Simulation summary

The band of the torsion of OH bonded to Si (mixed with the symmetric N-C stretch of CH3 bonded to N; rock of CH3 bonded to N; one mode per cell) at the reacting site after the step O-H* + SiMe2(NMe2)2 → O-SiMe(NMe2)2* + CH4 on (101) surface of α-cristobalite SiO₂ with 4.9 Q³ silanols/nm² (supercell cross-section 1.6 nm²) was studied in rev-vdW-DF2 (remark: such values missed their lab check in r2SCAN+rVV10; the product may have lower forms), where its harmonic wavenumber equals 986 cm-1. The band of the rock of CH3 bonded to three Ru (the lower in wavenumber of 2 such; one mode per cell) at the reacting site after the step OMe* → O* + CH3* (earlier: OMe is adsorbed alone) on bare ruthenium (0001) substrate (supercell cross-section 1.0 nm²) was studied in r²SCAN+rVV10 (remark: such values missed their lab check in r2SCAN+rVV10; the product may have lower forms), where its harmonic wavenumber equals 442 cm-1 and its harmonic wavenumber with D in place of H equals 333 cm-1. Within GGA-PBEsol, the band of the antisymmetric deformation of CH3 bonded to Si (6 modes per cell) at the reacting site after the step O-H* + SiMe3(NMe2) → O-SiMe3* + HNMe2 on a-HfO₂ with 6.7 surface OH sites per nm² (supercell cross-section 1.2 nm²) (remark: such values missed their lab check in r2SCAN+rVV10; one small patch, and a learned potential made the glass; the product may have lower forms) is found to have a harmonic wavenumber (intensity-weighted mean) of 1388 cm-1. The band of the rock of CH3 bonded to O (4 modes per cell) at the reacting site after the step Si-H* + SiPh(OMe)3 → Si-SiPh(OMe)2* + MeOH on H-terminated Si(100)-(2×1) (one H per dimer atom) (supercell cross-section 1.2 nm²) was studied in r²SCAN+rVV10 (remark: the product may have lower forms), where its harmonic wavenumber (intensity-weighted mean) equals 1196 cm-1 and its harmonic wavenumber with D in place of H equals 923 cm-1.